According to rev-vdW-DF2, the band of the Si-O stretch of OH bonded to Si (mixed with the motion of the slab's own bonds; bend of OH bonded to Si; the higher in wavenumber of 2 such; 5 modes per cell) at the reacting site after the step O-H* + HfCp2Cl2 → O-Hf(C5H5)2Cl* + HCl on OH-terminated α-cristobalite SiO2(101) with 4.9 single Si-OH groups per nm² (cell area 1.6 nm²) (remark: the product may have lower forms) has an average length of the stretching bonds of 1.635 angstrom.